First-principles data

r2SCAN run on amorphous InGaZnO4 of low density (4.75 g/cm³), O atom (bonded to 1 In, 1 Ga and 1 Zn; to 2 In, 1 Ga and 1 Zn without the defect; 3.40 Å from the defect) at an O vacancy (charge +2; the missing O was bonded to 3 In; nearest metals In at 2.4 Å, In at 2.6 Å, In at 2.9 Å, Zn at 3.1 Å and In at 4.0 Å) (remark: not checked against measurements; a learned potential made the glass; without the cell's charged background, about 0.2 eV higher per unit of positive charge; with the core hole its sign may differ) finished: ΔE_B(O 1s, initial state) with respect to the pristine-film O average = 0.80 eV, initial-state oxygen 1s core-electron binding energy minus that of the same atom without the defect = 0.24 eV